According to DFT-HSE06, a Cl6NaTl2Y(11-20) slab (space group R-3) (thickness t = 3.8 Å) has a theoretical band gap of 3.99 eV. At the revTPSS level, Ir3Ni3GeSi5 (space group Pmm2) shows a theoretical band gap of 0.00 eV. At the DFT-r2SCAN level, a Ba2Nb2O7(110) slab (space group C2/m) (thickness t = 18.6 Å) shows a theoretical band gap of 4.62 eV. According to DFT-HSE06, a (100) film of Sc4Ga2O (about 8 Å thick (on the ordered crystal's own axes), with Al for the outermost Sc) has a theoretical band gap of 0.00 eV. According to GW (G0W0@r2SCAN), half-Heusler GePtTi (space group F-43m) has a theoretical band gap of 1.34 eV. According to DFT (LDA), CuAl5 (space group Pmmm) has a theoretical band gap of 0.00 eV. According to HSEsol, MgCdAgInS4 (space group Cm) has a theoretical band gap of 1.41 eV. According to DFT-HSE06, a CrFeSi(110) slab (space group F-43m) (thickness t = 9.4 Å) has a theoretical band gap of 0.00 eV. According to DFT-PBEsol, the (11-20) surface of CoPt3 (space group R-3m) (5.4 Å film) has a theoretical band gap of 0.00 eV. At the DFT-HSE06 level, the (111) surface of VW (space group Fd-3m) (14.1 Å film) shows a theoretical band gap of 0.00 eV. At the DFT-HSE06 level, the (110) surface of PtPd3P (space group C2/m) (10.6 Å film) shows a theoretical band gap of 0.00 eV. At the DFT-r2SCAN level, a Mo6Ta5Zr(001) slab (space group Immm) (thickness t = 20.4 Å) shows a theoretical band gap of 0.00 eV. According to DFT-PBEsol, a La3Sn2Zn2(010) slab (space group Immm) (thickness t = 9.0 Å) has a theoretical band gap of 0.00 eV. At the DFT-HSE06 level, Sr2Pt2Pd2P3 (space group I-4m2) shows a theoretical band gap of 0.00 eV. At the DFT-r2SCAN level, a thin film exposing the (110) face of Hf3RuZn2 (t ≈ 9 Å, outermost Ru atoms replaced with Co) shows a theoretical band gap of 0.00 eV. According to HISS, Br10NiY6 (space group P-1) has a theoretical band gap of 1.15 eV.